r2SCAN meta-GGA predicts that ErTaO4 (erbium tantalate) [#119] has a net magnetization of 0.5 Bohr magnetons per atom.
r2SCAN meta-GGA gives Mn2As (dimanganese arsenide) [#129] (ferromagnetic order) a net magnetization of 1.8 Bohr magnetons per atom.
LAK predicts that GaFe2 [#65] has a net magnetization of 0.0 Bohr magnetons per atom.
PBE0 predicts that MnAs2O6 [P-31m] has a net magnetization of 0.6 Bohr magnetons per atom.
DFT-LDA gives Cu2NiCo [#156] (-1.6% (0001) biaxial strain) a net magnetization of 0.4 Bohr magnetons per atom.
SCAN gives RbFeF4 (rubidium tetrafluoroferrate(III)) [#123] (+3% (001) biaxial strain) a net magnetization of 0.0 Bohr magnetons per atom.
SCAN gives CuAgCo2 [#187] a net magnetization of 0.9 Bohr magnetons per atom.
SCAN predicts that CrO (chromium(II) oxide) [#131] (+1.6% (001) biaxial strain) has a net magnetization of 0.0 Bohr magnetons per atom.
r2SCAN meta-GGA predicts that Ir4Fe3NaO12 [#71] has a net magnetization of 0.4 Bohr magnetons per atom.
DFT (PBE) predicts that TaRuSn2O6 [#225] has a net magnetization of 0.1 Bohr magnetons per atom.
PBE+U gives Co3Rh4LaO12 [#204] a net magnetization of 0.1 Bohr magnetons per atom.
DFT (PBE) predicts that MoSe2 (molybdenum diselenide) [#205] has a net magnetization of 0.7 Bohr magnetons per atom.
DFT-LDA gives Co4Mn4CN [#123] a net magnetization of 0.6 Bohr magnetons per atom.
DFT (PBEsol) predicts that grattarolaite (Fe3PO7) [#160] (-2.25% (0001) biaxial strain) (remark: not the ground state) has a net magnetization of 1.4 Bohr magnetons per atom.
DFT (PBE) gives PrAlSn [I41md] a net magnetization of 0.8 Bohr magnetons per atom.
AM05 predicts that ZrMo3Fe3Sn6 [Cmm2] has a net magnetization of 0.6 Bohr magnetons per atom.